First-principles data

a-SiO$_{2}$ (4.1 OH/nm²), band of the C-C stretch of CH3 bonded to C (mixed with the C-C stretch of CH2 bonded to C and Si; one mode per cell) at the reacting site after the step O-H* + O-Si(nPr)Cl2* → (O)2Si(nPr)Cl* + HCl (earlier: Si(nPr)Cl3 binds at O-H and loses Cl as HCl), 1.5 nm² cell / rev-vdW-DF2 (remark: not checked against measurements; one small patch, and a learned potential made the glass; the product may have lower forms) / out-of-plane IR intensity per cell: 7.4 km/mol